CuPt-ordered Ga<sub>2</sub>AsSb (R3m, No. 160), cadmium-for-gallium substitution (next to 1 As and 3 Sb), on 1 of 14 sublattice sites by PBE -> lattice constant a 4.229 Å, lattice constant c 21.03 Å, mean distance from the doped site to its 4 nearest neighbours 2.714 Å, change in volume per atom 1.046 %
rhombohedral antimony by PBEsol -> lattice constant a 4.313 Å, lattice constant c 11.03 Å, density 6.826 g/cm³, mean distance to the nearest neighbour 2.920 Å, shortest distance between two atoms 2.920 Å; vs experiment: a = 4.3, c = 11.252 Å (A7, alpha-arsenic type), density 6.62 g/cm³ (as-cast)
GaAl<sub>2</sub>N<sub>3</sub> (gallium aluminum nitride) (Cmc2<sub>1</sub>, No. 36) by PBE -> lattice constant a 3.157 Å, lattice constant b 16.41 Å, lattice constant c 5.097 Å
MgCdSe2 (P3m1), Sb substituting for Se (next to 3 Cd and 1 Mg), 1 in 18 by r2SCAN -> lattice constant a 4.281 Å, lattice constant c 7.033 Å, mean distance from the doped site to its 4 nearest neighbours 2.768 Å, change in volume per atom 1.185 %
lanthanum silver oxysulfide (P4/nmm, No. 129) by PBEsol -> lattice constant a 4.033 Å, lattice constant c 8.848 Å; vs experiment: a = 4.05, c = 9.039 Å (X-ray diffraction)
Pb<sub>3</sub>ZrTi<sub>2</sub>O<sub>9</sub> (lead zirconium titanium oxide) (Pmm2, No. 25), nitrogen-for-oxygen substitution (site 2 of 6), on 1 of 18 sublattice sites by PBEsol -> lattice constant a 3.946 Å, lattice constant b 11.90 Å, lattice constant c 4.252 Å, mean distance from the doped site to its 2 nearest neighbours 2.083 Å, change in volume per atom -0.052 %
ScGaZnO<sub>4</sub> (scandium gallium zinc oxide) (R3m, No. 160) by PBEsol -> lattice constant a 3.273 Å, lattice constant c 25.51 Å
PdCu2O4 (C2/c) by PBEsol -> lattice constant a 7.536 Å, lattice constant b 10.09 Å, lattice constant c 5.331 Å
Al<sub>2</sub>PAs (P3m1, No. 156) by PBEsol -> lattice constant a 3.933 Å, lattice constant c 6.463 Å, density 3.065 g/cm³, mean distance to the nearest neighbour 2.395 Å, shortest distance between two atoms 2.378 Å
AlGaP<sub>2</sub> (aluminum gallium phosphide) (P-4m2, No. 115), iron-for-aluminum substitution, x_Fe = 25% by LDA -> lattice constant a 3.786 Å, lattice constant c 5.342 Å, mean distance from the doped site to its 4 nearest neighbours 2.158 Å, change in volume per atom -3.500 %
LaSi<sub>2</sub>TaO<sub>8</sub> (I-4m2, No. 119), germanium-for-silicon substitution (site 2 of 2), on 1 of 6 sublattice sites by PBE -> lattice constant a 6.948 Å, lattice constant c 6.073 Å, mean distance from the doped site to its 4 nearest neighbours 1.780 Å, change in volume per atom 1.165 %
Mo<sub>2</sub>Se<sub>3</sub>Te (P3m1, No. 156) by PBE+D3(BJ) -> lattice constant a 3.331 Å, lattice constant c 12.96 Å
B2 thorium monoarsenide by r2SCAN -> lattice constant a 3.651 Å, density 10.47 g/cm³, mean distance to the nearest neighbour 3.162 Å, mean distance from As to its 8 nearest neighbours 3.162 Å
Mo<sub>4</sub>BCP<sub>2</sub> (P-3m1, No. 164), sulfur-for-phosphorus substitution, on 1 of 8 sublattice sites by PBE -> lattice constant a 3.215 Å, lattice constant c 11.50 Å, mean distance from the doped site to its 6 nearest neighbours 2.636 Å, change in volume per atom 0.358 %
diamond-cubic germanium (Fd-3m, No. 227) by PBEsol -> lattice constant a 5.672 Å, density 5.287 g/cm³, mean distance to the nearest neighbour 2.456 Å, mean distance from Ge to its 4 nearest neighbours 2.456 Å; vs experiment: a = 5.658 Å (diamond, table headed low temperature), density 5.3 g/cm³ (grey-white form)
L21 Co<sub>2</sub>FeAl, chromium-for-iron substitution, on 1 of 8 sublattice sites by PBEsol -> lattice constant a 5.627 Å, mean distance from the doped site to its 8 nearest neighbours 2.444 Å, change in volume per atom 0.112 %